Q: What does HSE06 on r²SCAN geometries give for an O atom (bonded to 2 Ga and 1 Zn; 3.28 Å from the defect) at an O vacancy holding one H (charge -1; as H on metal; the missing O was bonded to 1 Ga and 2 Zn; nearest metals Ga at 1.8 Å, Zn at 2.1 Å, In at 2.5 Å, Zn at 3.0 Å and Zn at 3.4 Å) in amorphous-phase InGaZnO4 (remark: such values missed their lab check; a learned potential made the glass; metals trap two of the electrons, and in HSE06 such forms are almost never as stable as charge +1; includes a lasting rearrangement of the glass)?
A: The nuclear quadrupole coupling constant C_Q of ¹⁷O is 4.93 MHz.

Q: What does LAK on r²SCAN geometries give for an O atom (bonded to 3 In; to 3 In and 1 Zn without the defect; 3.50 Å from the defect) at interstitial H (charge -1; as a hydroxyl; nearest metals Zn at 2.3 Å, Zn at 2.4 Å, In at 2.5 Å, In at 2.7 Å and In at 3.3 Å) in amorphous phase of In-Ga-Zn-O with 2:1:2 cation stoichiometry (remark: such values missed their lab check; a learned potential made the glass; metals trap two of the electrons, and in HSE06 such forms are almost never as stable as charge +1; includes a lasting rearrangement of the glass)?
A: The nuclear quadrupole coupling constant C_Q of ¹⁷O is 4.36 MHz.